First-principles data

Q: What does DFT-PBEsol give for 2H-AgAlO2?
A: The frequency of the lowest Γ-point optical mode (negative values denote imaginary frequencies) is 51.77 1/cm, the one-third of the trace of the high-frequency dielectric tensor is 6.026, the n_avg (long-wavelength limit, mean over directions) is 2.455 and the refractive index difference n_e − n_o is -0.171.

Task: estimate the HSE12s result for TaNi2Ga (Fm-3m).
Answer: frequency of the lowest Γ-point optical mode (negative values denote imaginary frequencies) 156.9 1/cm